Computed values

| Compound | Space group | Theory | Remark | Si Frenkel pair formation energy (defects far apart) [eV] |
|---|---|---|---|---|
| dipalladium silicide | P-62m, hexagonal | RPBE | not checked against measurements; the crystal distorts easily, so it may depend on the cell; may depend on the cell's size | 1.86 |